When dissolved La in W [Pm-3n] is calculated with optB86b-vdW on r2SCAN geometries (remark: the same calculation in r2SCAN missed its lab check on differences between solutes), the equilibrium activation enthalpy of vacancy-assisted diffusion, with its most stable site as the zero of energy is 5.04 eV.